Computed values

Formula & Space group & System & Functional & Remark & Result \\
\hline
MoPd2Au2 & P-3m1 & - & GGA-PBEsol & - & electronic DOS in a window of about ±0.2 eV centered on the Fermi energy 0.775 states/eV per atom; Hill shear modulus 38.04 GPa; Young's modulus E in the Hill approximation 107.3 GPa; C11 274.9 GPa; C12 219.3 GPa; C13 130.7 GPa \\
cubic VMo(110) surface & Fd-3m & film 8.6 angstroms in thickness & v2-sregTM & doubtful & electronic DOS in a window of about ±0.2 eV centered on the Fermi energy 1.059 states/eV per atom \\
orthorhombic Pd$_{4}$Te(010) surface & Fdd2 & film 9.9 angstroms in thickness & GGA-PBEsol & - & electronic DOS in a window of about ±0.2 eV centered on the Fermi energy 0.881 states/eV per atom \\
tetragonal HfNi$_{8}$(110) surface & I4/mmm & film 10.7 angstroms in thickness & rev-vdW-DF2 & - & electronic DOS in a window of about ±0.2 eV centered on the Fermi energy 1.503 states/eV per atom; near-E$_{F}$ spin polarization -46.86 %; maximum site-projected spin moment 0.364 μ_B \\
RhSn4 & Ccce & (110) surface, 8.3 Å film & DFT-LDA & - & electronic DOS in a window of about ±0.2 eV centered on the Fermi energy 0.541 states/eV per atom \\
orthorhombic Hf$_{2}$Nb$_{2}$CN$_{2}$(010) surface & Imm2 & film 8.9 angstroms in thickness & GGA-PBEsol & - & electronic DOS in a window of about ±0.2 eV centered on the Fermi energy 0.434 states/eV per atom \\
trigonal Zr$_{3}$MoAl$_{2}$N$_{2}$ & P3m1 & - & DFT-LDA & - & electronic DOS in a window of about ±0.2 eV centered on the Fermi energy 0.377 states/eV per atom \\
Ag$_{2}$CrO$_{2}$ & - & (10-10)-oriented film, thickness t ≈ 10 Å & GGA-PBEsol & - & electronic DOS in a window of about ±0.2 eV centered on the Fermi energy 0.308 states/eV per atom; near-E$_{F}$ spin polarization 72.77 %; maximum site-projected spin moment 2.357 μ_B \\
tetragonal NpRu$_{2}$Si$_{2}$(100) surface & I4/mmm & film 4.1 angstroms in thickness & v2-sregTM & - & electronic DOS in a window of about ±0.2 eV centered on the Fermi energy 1.161 states/eV per atom; near-E$_{F}$ spin polarization 42.79 %; maximum site-projected spin moment 3.616 μ_B \\
tetragonal SrZrPt$_{2}$(110) surface & P4/mmm & film 4.8 angstroms in thickness & r2SCAN meta-GGA & - & electronic DOS in a window of about ±0.2 eV centered on the Fermi energy 0.636 states/eV per atom \\
GaGe$_{2}$Bi & - & (110)-oriented film, thickness t ≈ 8 Å & GGA-PBEsol & - & electronic DOS in a window of about ±0.2 eV centered on the Fermi energy 0.221 states/eV per atom \\
orthorhombic Y$_{3}$Cu$_{2}$(100) surface & Cmmm & film 8.9 angstroms in thickness & r2SCAN meta-GGA & - & electronic DOS in a window of about ±0.2 eV centered on the Fermi energy 1.137 states/eV per atom \\
orthorhombic Ir$_{5}$Rh & Amm2 & - & BLYP & - & electronic DOS in a window of about ±0.2 eV centered on the Fermi energy 1.224 states/eV per atom \\
C40 TaSi$_{2}$(11-20) surface & P6$_{4}$22 & film 10.3 angstroms in thickness & HSEsol & - & electronic DOS in a window of about ±0.2 eV centered on the Fermi energy 0.322 states/eV per atom \\
TiCo6Al5 & Cmmm & (010) surface, 6.0 Å film & HSE12 & - & electronic DOS in a window of about ±0.2 eV centered on the Fermi energy 0.276 states/eV per atom \\
hexagonal MoRu$_{2}$Co & P-6m2 & - & r2SCAN meta-GGA & - & electronic DOS in a window of about ±0.2 eV centered on the Fermi energy 1.021 states/eV per atom; avg. Fermi velocity v$_{F}$ 3.686 10⁵ m/s; near-E$_{F}$ spin polarization -11.22 %; maximum site-projected spin moment 1.897 μ_B \\